* gaseous CoH2F⁺, quartet, rearranged, cation of: fluorodihydridocobalt: ωB97X-D3(BJ) shortest Co-H distance 1.920 Å, Co-F distance 1.690 Å